DFT (r2SCAN) gives a free-standing [100] NW (diameter 1.73 nm) of scandium trialuminide (Pm-3m) (wire stoichiometry Al42Sc14, 56 atoms in the 1D unit cell) (remark: not checked against measurements) an excess energy over the bulk crystal (0 K) of 0.407 eV/atom and an excess energy per nominal surface area (0 K) of 1.65 J/m².